DFT results

* (100) AlAg surface (P4/mmm), 4.3 Å thick film: r2SCAN meta-GGA mean NN distance 2.785 Å, film thickness t from the outermost nuclear positions 2.783 Å, smallest interatomic separation 2.771 Å
* MoTa2ZrSiGe (C2): r2SCAN meta-GGA calculated band-gap energy 0.0 eV
* Zr3Pt3Zn2Ga (Amm2): SG4 electronic density of states near the Fermi level (within about 0.4 eV) 0.571 states/eV per atom
* Na3LiNpO5 (Cm): DFT (PBEsol) ρ 5.297 g/cm³, mean NN distance 2.099 Å, cell length a 10.14 Å, lattice constant b 4.534 Å, lattice constant c 7.214 Å, ∠(a, c) of the conventional cell 132.0 °
* CaTaNO2 (I4/mcm): DFT (PBEsol) Debye temperature from elastic wave velocities 594.7 K
* Sn2CdPbSe4 (Pm): rVV10 cell length a 4.347 Å, lattice constant b 4.315 Å, lattice constant c 12.02 Å
* Ni5Mo (F-43m), rhenium-for-molybdenum substitution, site fraction 1/4: DFT (PBEsol) cell length a 6.446 Å, average bond length at the dopant site (16 nearest neighbors) 2.691 Å, ΔV/V (per-atom volumes) -0.324 %
* (110) tin(II) selenide surface (I4/mmm), 12.1 Å thick film: mBEEF (remark: doubtful: it includes the strain energy of another functional's geometry) surface energy 0.1 J/m^2
* VFeCoGa (F-43m), neutral Co vacancy, 32-atom cell: r²SCAN+rVV10 (remark: doubtful) electronic density of states near the Fermi level (within about 0.4 eV) 0.485 states/eV per atom, near-EF spin polarization 31.18 %, total spin moment per cell 4.817 Bohr magnetons, highest spin magnetic moment among all atomic sites 1.784 Bohr magnetons
* In3Zn3Sc2 (Pmmm): r2SCAN meta-GGA cell length a 4.258 Å, lattice constant b 4.277 Å, lattice constant c 8.477 Å
* ScHf2NbO8 (C2), F substituting for O (4-fold site), 1 in 16: DFT (PBEsol) total spin moment per cell 1 Bohr magnetons
* V4NbZr (F-43m), tantalum-for-vanadium substitution, site fraction 1/16: r2SCAN meta-GGA electronic density of states near the Fermi level (within about 0.4 eV) 1.540 states/eV per atom
* MnK3H5 (I4/mcm), neutral manganese self-interstitial, supercell of 36 atoms: HSE06 hybrid DFT (remark: not the ground state) calculated gap between the highest occupied and lowest unoccupied levels 0.975 eV, total spin moment per cell 21 Bohr magnetons, highest spin magnetic moment among all atomic sites 3.755 Bohr magnetons
* PbIn2HgCl4 (C2/m): r2SCAN meta-GGA formation energy per atom -1.0 eV/atom
* Zr2Ge (P31m): DFT (PBEsol) electronic density of states near the Fermi level (within about 0.4 eV) 0.785 states/eV per atom
* Pd4Ge (Cmmm): r2SCAN meta-GGA electronic density of states near the Fermi level (within about 0.4 eV) 0.437 states/eV per atom
* lutetium trifluoride (Pm-3m), neutral missing lutetium atom, supercell of 32 atoms: r2SCAN meta-GGA calculated gap between the highest occupied and lowest unoccupied levels 1.409 eV
* AlPt2Y (R-3m), neutral missing platinum atom, 32-atom cell, chemical potentials of the pure elements: DFT (PBEsol) formation enthalpy 1.6 eV
* Co4Fe3CrMn3Si5 (R3m): MACE-MPA-0 (machine-learned potential) Debye temperature from elastic wave velocities 570.1 K
* Y2ZrZn3 (P-3m1), neutral Y vacancy, 36-atom cell, from the pure elements: MACE-MPA-0 (machine-learned potential) formation enthalpy 1.6 eV
* PtIn2 (Fm-3m), (311) surface, 3.8 Å film: HSE12 (remark: doubtful: it includes the strain energy of another functional's geometry) surface energy 1.1 J/m^2
* (100) copper germanium sulphide surface (Imm2), 9.4 Å thick film: r²SCAN+SOC valence band maximum below the vacuum level 5.3 eV
* V2TiBaO8 (P-3m1): DFT (PBEsol) VRH shear modulus G 33.64 GPa, VRH-averaged elastic modulus E 87.93 GPa, single-crystal elastic constant C11 149.2 GPa, single-crystal elastic constant C12 76.11 GPa, single-crystal elastic constant C13 39.43 GPa
* NiPt4Co2Fe3 (Pmm2), gold-for-platinum substitution (next to 8 Fe, 1 Ni and 3 Pt), site fraction 1/16: r2SCAN meta-GGA electronic density of states near the Fermi level (within about 0.4 eV) 0.673 states/eV per atom, near-EF spin polarization -56.19 %, total spin moment per cell 61.11 Bohr magnetons, highest spin magnetic moment among all atomic sites 3.190 Bohr magnetons
* Hg2Cd3Se2Te3 (Cm): PET-OMAD-S (machine-learned potential) atomic volume 32 Å3/atom
* Al3Ni2Ta (P4/mmm): DFT (PBEsol) single-crystal elastic constant C33 216.7 GPa, single-crystal elastic constant C44 128.4 GPa, Poisson's ratio (Voigt–Reuss–Hill average) 0.282, polycrystalline longitudinal elastic wave velocity vl 6.021 km s⁻¹, transverse wave speed cT in a polycrystalline solid 3.318 km s⁻¹, Debye temperature from elastic wave velocities 465.7 K
* ScZr2Au6 (C2/m): MACE-MPA-0 (machine-learned potential) atomic volume 19 Å3/atom
* GaAgSc2 (P4/mmm), neutral missing gallium atom, 32-atom cell, chemical potentials of the pure elements: PET-MAD-S 1.6 (machine-learned potential) formation enthalpy 1.6 eV
* CoMnS2 (P-4m2), 2D slab, 1 ML: DFT-LDA work function Φ 5.1 eV
* strontium zirconium oxide (Pnma), hafnium-for-strontium substitution, site fraction 1/8: GAM (remark: doubtful: it includes the strain energy of another functional's geometry) substitution energy 4.5 eV
* In2CuS2Se2 (C2), arsenic-for-selenium substitution, site fraction 1/10: r2SCAN meta-GGA (remark: doubtful: a label or description may not fit the structure that was computed) average bond length at the dopant site (3 nearest neighbors) 2.560 Å
* Ag2Ba4O (P2_1/m): r²SCAN+rVV10 electronic density of states near the Fermi level (within about 0.4 eV) 0.696 states/eV per atom